DFT results

| Compound | Symmetry | Case | Method | Remark | Result |
|---|---|---|---|---|---|
| tetragonal Ti₃MnFe₈Ga₄ | P4mm | - | r²SCAN | the magnetic order is undecided | maximum on-site magnetic moment 3.22 μB; magnetisation μ0M 0.29 T; magnitude of the spin polarization at the Fermi level 32 % |
| orthorhombic InSi₂P | Pmn2₁ | - | DD-r²SCANH with spin-orbit coupling | - | computed Eg 1.21 eV |
| monoclinic MgTaVRh₃Sb₃ | Cm | - | SCAN | - | volume 18.8 Å^3/atom |
| orthorhombic HfSnO₄ | Pmn2₁ | temperature: 300, grain: 20, mass of: Sn, mass: 178.5 | Boltzmann equation in r²SCAN, with Sn's mass set to 178.5 | - | average lattice thermal conductivity at room temperature for a grain size of 20 nm (BTE, r2SCAN, atomic mass of one element modified) 8.11 W/m·K |
| (310) cubic SrLa₃Te₄ surface | Pm3̄m | - | GGA-PBEsol | - | surface energy γ 0.63 J/m2 |
| monoclinic Cu₂Mg₂Hg₃CdGa₂Te₁₀ | C2 | - | r²SCAN+rVV10 | - | computed Eg 0.62 eV |
| Ta2MoFe | Fm-3m | (110) surface | r²SCAN | - | surface energy γ 2.81 J/m2 |
| monoclinic Cs₃Sc(BO₃)₂ | P2₁/c | - | r²SCAN | - | ρ 4.00 g/cm³; cohesive energy 5.59 eV/atom |
| trigonal Ta₂Nb₂V₇Ge | P3m1 | - | r²SCAN | - | volume 15.0 Å^3/atom |
| tetragonal KNaAl₂Te₄ | P4/mcc | - | r²SCAN | - | modulus of elasticity in shear 13 GPa; E 32 GPa |
| tetragonal Cs₂Cd₅SnSe₈ | P4̄2m | - | Boltzmann equation in r²SCAN+rVV10 | - | r2SCAN+vdW average phonon linewidth-to-frequency ratio at room temperature 8.2 % |
| cubic Cu₃ZnO₄ | P4̄3n | - | r²SCAN+U | - | modulus of elasticity in shear 52 GPa; E 142 GPa |